| compound | space group | case | functional | result |
|---|---|---|---|---|
| C<sub>15</sub>H<sub>9</sub>BrN<sub>2</sub>O<sub>3</sub>S | P-1, no. 2 | - | r²SCAN+rVV10 shifted to the HSE06 gap | refractive index at long wavelengths 1.94; electronic permittivity 3.75; refractive index at 589 nm 2.05; birefringence at long wavelengths 0.359; birefringence at 589 nm 0.432; Abbe number 9.6 |
| SrCa<sub>4</sub>Ir | Immm, no. 71 | 193Ir nuclear gamma resonance (NGR) spectrum | r²SCAN | isomer shift against Ir metal (Ir) 1.72 mm/s |